DFT results

| Crystal | Symmetry | System | Theory | Remark | Result |
|---|---|---|---|---|---|
| Ca2ZnNSb | P4/mmm | - | HSE | - | density of states within about 0.4 eV of the Fermi level 0.070 states/eV per atom |
| LiMgFeO3 | C2 | - | r²SCAN | - | largest spin moment on one atom 3.995 μB |
| Ga4Al2PAs5 | P1 | neutral Al self-interstitial, 24-atom cell, from the pure elements | r²SCAN | doubtful | defect formation energy 3.0 eV |
| Ca2SF2 | - | (11-20) surface slab, about 10 Å thick (on the ordered crystal's own axes), with Zn for the outermost Ca | HSE | - | ionization potential 7.1 eV |
| Zr2S3Se | Pmn21 | ultrathin sheet, 2 layers | rVV10 | doubtful | electron affinity 5.4 eV |
| SrAuBi | P63/mmc | Se substituting for Bi, 1 in 8 | GGA-PBEsol | - | calculated gap between filled and empty levels 0.000 eV |
| Ti3TaIn2C2 | P3m1 | (11-20) slab, 4.7 Å film | vdW-DF3-opt1 | doubtful: it includes the strain energy of another functional's geometry | surface energy 2.4 J/m² |
| FrTl2Cl3 | I4/mmm | (100) slab, 4.7 Å film | GGA-PBEsol | - | surface energy 0.1 J/m² |
| Sr2Ir3PtGa4 | P-4m2 | Al substituting for Ga (site 1 of 3), 1 in 16 | GGA-PBEsol | - | substitution energy -0.3 eV |
| HgZnSSe | P2221 | (110) slab, 8.1 Å film | HSE | - | surface energy 0.2 J/m² |
| Ti2Nb | I4/mmm | (001) slab, 13.1 Å film | HSE | - | work function 3.3 eV |
| InAlO2 | R-3m | Ti substituting for Al, 1 in 7 | r²SCAN | doubtful | substitution energy 0.2 eV |